Computed values

| crystal | case | method | remark | result |
|---|---|---|---|---|
| amorphous HfO2 with 6.7 OH/nm² | reaction [CH3S]* + HfCl4 → Cl* + [CH3S]HfCl3 at a full inhibitor layer of methanethiol (bound by MeSH + OH* → CH3S* + H2O; 3.3 per nm²), less one molecule per cell,, 1.19 nm² cell, gas at 10 Pa | transition-state theory on optB88-vdW//r2SCAN+rVV10 | not checked against measurements; from a constrained structure, not a true saddle; one patch of a glass that a learned potential made; the true top may be higher; with estimated vibrations | log10 of the rate constant of the reaction from the adsorbed state in s⁻¹ (250 °C) 5.8; log10 of the reaction probability per collision (250 °C) -0.3 |
| clean Ru(0001) surface | reaction [C4H9Si]H* + Hf(NMe2)4 → [C4H9Si]Hf(NMe2)3* + HNMe2 (Hf(NMe2)4 = tetrakis(dimethylamido)hafnium) at a full inhibitor layer of butylsilane (bound by SiH3(nBu) → SiC4H10* + H2; 6.3 per nm²), less one molecule per cell,, 1.57 nm² cell, gas at 10 Pa | transition-state theory on rev-vdW-DF2//r2SCAN+rVV10 | not checked against measurements; from a constrained structure, not a true saddle; the reference layer relaxed to a lower form; with estimated vibrations | log10 of the rate constant of the reaction from the adsorbed state in s⁻¹ (250 °C) -69.5 |
| bare W(110) | reaction MoCl5 → MoCl5* (between the inhibitors) at a full inhibitor layer of 1-octanethiol (bound by OctSH → C8H17S* + ½ H2; 6.1 per nm²), less one molecule per cell,, 1.48 nm² cell | rev-vdW-DF2//r2SCAN+rVV10 | not checked against measurements; the inhibitors move aside, over an unknown barrier | reaction energy (from the separated reactants to the adsorbed products) -3.61 eV |
| (101) surface of α-cristobalite SiO2 with 4.9 Si–H bonds per nm² | reaction Mo(PhEt)2 → Mo(PhEt)* + PhEt (Mo(PhEt)2 = bis(ethylbenzene)molybdenum), 1.63 nm² cell | ωB97M-V//r2SCAN+rVV10 | r2SCAN+rVV10 missed its lab check on barriers; a lower path may exist; from a constrained structure, not a true saddle | activation barrier (from the adsorbed state) 2.42 eV; transition-state energy (relative to the separated reactants) 1.71 eV |
| clean (100) surface of TiN | reaction RuO4 → RuO3* + O* at a full inhibitor layer of iodoethane (bound by EtI → C2H5* + I*; 1.7 per nm²), less one molecule per cell,, 1.78 nm² cell, gas at 10 Pa | transition-state theory on r2SCAN+rVV10 | not checked against measurements; from a constrained structure, not a true saddle; its electronic state is in doubt; no saddle was found; with estimated vibrations | log10 of the reaction probability per collision (250 °C) 0.0 |